## Sn(NMe2)4 adsorbed on fluorinated anatase TiO2(101), with 5.2 terminal F and 5.2 bridging F per nm², coverage 0.86 per nm², intact
r²SCAN+rVV10 results
remark: the gap nearly closes, so it's sensitive to the cell and method; at best metastable, as a reacted form is lower in r2SCAN+rVV10
distortion energy of the surface on adsorption: 0.52 eV
energy cost of distorting the adsorbate from its free geometry to its adsorbed geometry: 0.36 eV
interaction energy of the strained adsorbate and surface in the distortion/interaction analysis: -2.17 eV
nonlocal dispersion contribution to the adsorption energy: -0.63 eV

## ZrCp(NMe2)3 adsorbed on Ge(100)-(2×1), with one OH and one H on each dimer, and every OH on the same side of the row, coverage 0.78 × 10¹⁴ cm⁻², molecular state
r²SCAN+rVV10 results
remark: at best metastable, as a reacted form is lower in r2SCAN+rVV10
distortion energy of the surface on adsorption: 2.02 eV
energy cost of distorting the adsorbate from its free geometry to its adsorbed geometry: 1.46 eV
interaction energy of the strained adsorbate and surface in the distortion/interaction analysis: -4.60 eV
nonlocal dispersion contribution to the adsorption energy: -0.80 eV

## GeH4 adsorbate on a substrate-free WS2 monolayer, coverage 0.72 × 10¹⁴ cm⁻², molecular state
r²SCAN+rVV10 results
distortion energy of the surface on adsorption: 0.00 eV
energy cost of distorting the adsorbate from its free geometry to its adsorbed geometry: 0.00 eV
interaction energy of the strained adsorbate and surface in the distortion/interaction analysis: -0.18 eV
nonlocal dispersion contribution to the adsorption energy: -0.14 eV
ΔE_ZPE on adsorption: 0.02 eV
largest harmonic wavenumber of the adsorbed species: 2164 cm-1

## H2O2 adsorbed on bare GaAs(110), coverage 0.74 per nm², intact
r²SCAN+rVV10 results
remark: at best metastable, as a reacted form is lower in r2SCAN+rVV10
distortion energy of the surface on adsorption: 0.13 eV
energy cost of distorting the adsorbate from its free geometry to its adsorbed geometry: 0.12 eV
interaction energy of the strained adsorbate and surface in the distortion/interaction analysis: -1.17 eV
nonlocal dispersion contribution to the adsorption energy: -0.15 eV
ΔE_ZPE on adsorption: 0.04 eV
largest harmonic wavenumber of the adsorbed species: 3369 cm-1

## SiMe3(NHSiMe3) adsorbed on bare Pd(111), coverage 0.95 per nm², intact
r²SCAN+rVV10 results
distortion energy of the surface on adsorption: 0.00 eV
energy cost of distorting the adsorbate from its free geometry to its adsorbed geometry: 0.12 eV
interaction energy of the strained adsorbate and surface in the distortion/interaction analysis: -1.36 eV
nonlocal dispersion contribution to the adsorption energy: -0.76 eV

## aniline adsorbed on 4H-SiC(000-1), with one H on each top C atom, coverage 1.02 per nm², intact
r²SCAN+rVV10 results
distortion energy of the surface on adsorption: 0.00 eV
energy cost of distorting the adsorbate from its free geometry to its adsorbed geometry: 0.00 eV
interaction energy of the strained adsorbate and surface in the distortion/interaction analysis: -0.51 eV
nonlocal dispersion contribution to the adsorption energy: -0.37 eV

## PH3 adsorbed on the clean Ni(100) surface, coverage 1.04 × 10¹⁴ cm⁻², molecular state
r²SCAN+rVV10 results
remark: at best metastable, as a reacted form is lower in r2SCAN+rVV10
distortion energy of the surface on adsorption: 0.04 eV
energy cost of distorting the adsorbate from its free geometry to its adsorbed geometry: 0.04 eV
interaction energy of the strained adsorbate and surface in the distortion/interaction analysis: -1.78 eV
nonlocal dispersion contribution to the adsorption energy: -0.22 eV
ΔE_ZPE on adsorption: 0.08 eV
largest harmonic wavenumber of the adsorbed species: 2390 cm-1

## SiMe3(NHSiMe3) adsorbed on bare GaN(10-10), coverage 0.55 × 10¹⁴ cm⁻², molecular state
r²SCAN+rVV10 results
remark: at best metastable, as a reacted form is lower in r2SCAN+rVV10
distortion energy of the surface on adsorption: 0.35 eV
energy cost of distorting the adsorbate from its free geometry to its adsorbed geometry: 0.73 eV
interaction energy of the strained adsorbate and surface in the distortion/interaction analysis: -2.73 eV
nonlocal dispersion contribution to the adsorption energy: -0.72 eV

## HfCp2Me2 adsorbed on bare Ru(0001), coverage 0.99 × 10¹⁴ cm⁻², molecular state
r²SCAN+rVV10 results
remark: partly dissociated, with a bond stretched by over 18%
distortion energy of the surface on adsorption: 0.36 eV
energy cost of distorting the adsorbate from its free geometry to its adsorbed geometry: 7.18 eV
interaction energy of the strained adsorbate and surface in the distortion/interaction analysis: -10.57 eV
nonlocal dispersion contribution to the adsorption energy: -1.46 eV

## NH2 adsorbed on α-quartz SiO2(10-10) with 7.6 vicinal silanols per nm², coverage 0.76 × 10¹⁴ cm⁻², molecular state
r²SCAN+rVV10 results
distortion energy of the surface on adsorption: 0.19 eV
energy cost of distorting the adsorbate from its free geometry to its adsorbed geometry: 0.01 eV
interaction energy of the strained adsorbate and surface in the distortion/interaction analysis: -0.77 eV
nonlocal dispersion contribution to the adsorption energy: -0.10 eV
ΔE_ZPE on adsorption: 0.10 eV
largest harmonic wavenumber of the adsorbed species: 3514 cm-1

## (benzene)(1,3-cyclohexadiene)ruthenium adsorbed on W(110), with half a layer of O in threefold hollows (2×1), coverage 0.88 per nm², intact
r²SCAN+rVV10 results
remark: partly dissociated, with a bond stretched by over 18%; at best metastable, as a reacted form is lower in r2SCAN+rVV10
distortion energy of the surface on adsorption: 0.42 eV
energy cost of distorting the adsorbate from its free geometry to its adsorbed geometry: 3.88 eV
interaction energy of the strained adsorbate and surface in the distortion/interaction analysis: -5.26 eV
nonlocal dispersion contribution to the adsorption energy: -1.13 eV

## MoCl5 adsorbed on bare hexagonal La2O3(0001), coverage 0.83 per nm², intact
r²SCAN+rVV10 results
distortion energy of the surface on adsorption: 1.91 eV
energy cost of distorting the adsorbate from its free geometry to its adsorbed geometry: 1.43 eV
interaction energy of the strained adsorbate and surface in the distortion/interaction analysis: -6.96 eV
nonlocal dispersion contribution to the adsorption energy: -0.62 eV
ΔE_ZPE on adsorption: 0.03 eV
largest harmonic wavenumber of the adsorbed species: 752 cm-1

## TDMAT adsorbed on the bare Ta(110) surface, coverage 0.81 × 10¹⁴ cm⁻², molecular state
r²SCAN+rVV10 results
distortion energy of the surface on adsorption: 0.78 eV
energy cost of distorting the adsorbate from its free geometry to its adsorbed geometry: 2.03 eV
interaction energy of the strained adsorbate and surface in the distortion/interaction analysis: -6.22 eV
nonlocal dispersion contribution to the adsorption energy: -1.23 eV

## pyridine adsorbed on β-Si3N4(0001) with 6.0 Cl and 6.0 NH per nm², coverage 0.67 per nm², intact
r²SCAN+rVV10 results
distortion energy of the surface on adsorption: 0.00 eV
energy cost of distorting the adsorbate from its free geometry to its adsorbed geometry: 0.00 eV
interaction energy of the strained adsorbate and surface in the distortion/interaction analysis: -0.33 eV
nonlocal dispersion contribution to the adsorption energy: -0.22 eV

## CO2 on θ-TaN(0001) with a full NH layer in place of the next N layer, coverage 1.12 × 10¹⁴ cm⁻², molecular state
r²SCAN+rVV10 results
remark: an idealized termination
distortion energy of the surface on adsorption: 0.01 eV
energy cost of distorting the adsorbate from its free geometry to its adsorbed geometry: 0.00 eV
interaction energy of the strained adsorbate and surface in the distortion/interaction analysis: -0.21 eV
nonlocal dispersion contribution to the adsorption energy: -0.14 eV
ΔE_ZPE on adsorption: 0.01 eV
largest harmonic wavenumber of the adsorbed species: 2401 cm-1

## WF6 on the bare GaP(110) surface, coverage 0.80 × 10¹⁴ cm⁻², molecular state
r²SCAN+rVV10 results
distortion energy of the surface on adsorption: 0.29 eV
energy cost of distorting the adsorbate from its free geometry to its adsorbed geometry: 1.55 eV
interaction energy of the strained adsorbate and surface in the distortion/interaction analysis: -2.60 eV
nonlocal dispersion contribution to the adsorption energy: -0.37 eV